First-principles data

Compound & Symmetry & Case & Functional & Result \\
\hline
monoclinic GeO$_{6}$SiTi & P2, monoclinic & -1% biaxial strain in the (001) plane & PBEsol & elastic strain energy 1.534 meV per atom; mean in-plane stress σ$_{∥}$ (positive = tensile) -1.290 GPa \\
Bi$_{3}$SbTe$_{6}$ & - & 2D form, +1.2% biaxial strain in its plane & PBEsol & calculated VBM–CBM gap 0.7 eV \\